Task: estimate the transition-state theory on r²SCAN+rVV10 result for the reaction O-H* + Ru(tmm)(CO)3 → O-Ru(CO)3(tmm·H)* (Ru(tmm)(CO)3 = tricarbonyl(trimethylenemethane)ruthenium) at a full inhibitor layer of (dimethylamino)trimethylsilane (bound by SiMe3(NMe2) + H* → SiC3H9* + C2H7N; 2.8 per nm²) on amorphous SiO2 with 4.1 OH per nm² (1.45 nm² cell, gas at 10 Pa) (remark: not checked against measurements; an unconfirmed saddle; one patch of a glass that a learned potential made; the slab has a lower form; with estimated vibrations).
Answer: Ea(from adsorbed state, 250 °C) in the Arrhenius rate law 2.79 eV, log10 of the prefactor of the reaction from the adsorbed state in s⁻¹ at 250 °C 11.9, log10 of the first-order rate constant for reaction of the adsorbed species, in s⁻¹, at 250 °C -14.9, log10 kr (reverse reaction, kr in s⁻¹) at 250 °C 5.3 and log10 of the forward rate per site in s⁻¹ at 250 °C, ignoring the reverse reaction -24.3